Calculated properties

According to PET-OMat-S (machine-learned potential), the (10-10) surface plane of trigonal Fe₅Sn in P-3m1 (film thickness 3.5 Å) has a surface energy of 2.1 J/m².